beta-trisilicon tetranitride, defect pair of the O interstitial and a C dopant on a Si site, charge -1, spin 1/2, about C1 symmetry, nucleus: N with 3 Si at 1.73 to 1.75 Å, 2.75 Å from the atom with the most spin by r2SCAN on HSE06 geometries (remark: this charge is never the stable one) -> ¹⁴N nuclear quadrupole coupling constant -2.23 MHz, net spin within the atom's Voronoi cell 0.029 electrons